Simulation summary

clean Ru(0001), reaction [C5H7O2]* + Ru(tmm)(CO)3 → [C5H7O2]Ru(tmm)(CO)2* + CO (Ru(tmm)(CO)3 = tricarbonyl(trimethylenemethane)ruthenium) at a full inhibitor layer of acetylacetone (enol) (bound by Hacac → C5H7O2* + ½ H2; 2.5 per nm²), less one molecule per cell,, in-plane cell area 1.57 nm², pressure of the gas 10 Pa by transition-state theory on rev-vdW-DF2//r²SCAN+rVV10 (remark: not checked against measurements; a higher saddle may lie on the way; from a constrained structure, not a true saddle; other bonds change too; the top may be a constrained point on the way into the layer; with estimated vibrations) => log10 of the net rate per site in s⁻¹, ignoring competing reactions (150 °C) -1.0, log10 of the net rate per site in s⁻¹, ignoring competing reactions (250 °C) -0.9, log10 of the net rate per site in s⁻¹, ignoring competing reactions (350 °C) -0.9
amorphous HfO2 with 6.7 OH per nm², reaction [C5H7O2]* + HfCl4 → Cl* + [C5H7O2]HfCl3* at a full inhibitor layer of acetylacetone (enol) (bound by Hacac + OH* → C5H7O2* + H2O; 3.3 per nm²), 1.19 nm² cell, gas at 10 Pa by transition-state theory on HSE06-D3(BJ)//r²SCAN+rVV10 (remark: not checked against measurements; from a constrained structure, not a true saddle; one patch of a glass that a learned potential made; the top may be a constrained point on the way into the layer; with estimated vibrations) => log10 of the forward rate per site in s⁻¹, ignoring the reverse reaction (250 °C) 4.1
α-cristobalite SiO2(101) with 4.9 single silanols per nm², reaction O-H* + MoCl5 → O-MoCl4* + HCl, 1.63 nm² cell, gas at 10 Pa by transition-state theory on optB88-vdW//r²SCAN+rVV10 (remark: r2SCAN+rVV10 missed its lab check on sticking probabilities; a lower path may exist; a proton moves first, over the path's highest saddle) => log10 of the reaction probability per collision (250 °C) -1.6
bare W(110), bis(acetylacetonato)dioxomolybdenum adsorbed on a full inhibitor layer of acetylacetone (enol) (bound by Hacac → C5H7O2* + ½ H2; 2.7 per nm²), 1.48 nm² cell, gas at 10 Pa by transition-state theory on rev-vdW-DF2//r²SCAN+rVV10 (remark: not checked against measurements; with estimated vibrations) => log10 of the equilibrium fractional coverage by the intact molecule, ignoring reactions (250 °C) -8.3